We ran r²SCAN+rVV10 on MoBr3 [C2/m] and found that its magnetic moment per atom is 0.0 μB/atom. When CoAgCuBr4 [No. 82] is calculated with PBEsol+U, the magnetic moment per atom is 0.4 μB/atom.